RbBrF2 [P63/mmc], +1.5% shear strain between [0001] and [1-100] by r2SCAN => average nearest-neighbor distance 2.189 Å, minimum first-shell distance around Br 1.977 Å, longest Br bond length in the first coordination shell 1.977 Å
Na₃H₂F [I4/mmm, tetragonal] by AFQMC => cohesive energy 2.685 eV per atom
Ba₂SbBr [P4/mmm, tetragonal], cell parameters taken from Sr₂SbBr by AM05 (remark: without LO-TO splitting) => highest Γ-point phonon frequency 159 cm^-1
NbOClBr₂ [C2, monoclinic], under uniaxial strain of -0.8% in the [100] direction by HSE06+D3(BJ) (remark: without LO-TO splitting) => highest Γ-point phonon frequency 699 cm^-1
ordered Ba₀.₅Sr₀.₅PbO₂ [P4/mmm, tetragonal] by r2SCAN => electron effective mass m* 0.16 mₑ
KNaS [P6₃/mmc, hexagonal] by LDA (remark: doubtful: it relaxed to a cell whose proportions differ from the given one's by over 8%) => lowest optical phonon frequency at Γ (imaginary shown as negative) -50.26 cm^-1
CuAl [Pm, monoclinic] by r2SCAN => λe-ph 0.299, electron mean free path at room temperature 14.34 nm
Rb2CdF4 [I4/mmm] by r2SCAN+D3(BJ)-ATM => lowest optical phonon frequency at Γ (imaginary shown as negative) 59.96 cm^-1, average electronic part of the relative permittivity 2.164, n∞ (orientational average) 1.471, birefringence (ne − no) -0.002
barium gallate [Ama2, orthorhombic] by HSE06 => E_form -2.31 eV per atom
Ba₂H₂BrCl₃ [Pm, monoclinic] by HSE06 (remark: doubtful: it includes the strain energy of another functional's geometry) => mixing enthalpy with respect to P2/m BaHBr₂ and P2/m BaHCl₂ 6.994 meV/atom
rhombohedral KNbO3 [R3m] by SCAN => calculated smallest direct gap 3.557 eV
InGaMgO4 [Imma] by PBEsol => E_form -2.04 eV per atom
CdYAsSe [R3m] by vdW-DF-cx => mean atomic volume 31.0 A^3/atom
Ti₄GaSi [I422, tetragonal] by MS2 => density of states within about 0.2 eV of the Fermi energy 0.808 states/eV per atom
NaAg2BiBr6 [R3] by rVV10 => calculated energy band gap 2.09 eV
Sr₂Cu₃Sn [R3̄m, rhombohedral] by vdW-DF2 => mean atomic volume 24.3 A^3/atom